Simulation summary

When La3CuAg2In3 [P-62m] is calculated with DFT-r2SCAN, the real part of the relative permittivity at 633 nm is -3.9 and the imaginary permittivity ε″ at 633 nm is 22.
We ran DFT-r2SCAN on the Sr-Rh-Al compound Sr2Rh2Al [C2/c] and found that its real part of the relative permittivity at 633 nm is 0.85 and its imaginary permittivity ε″ at 633 nm is 17.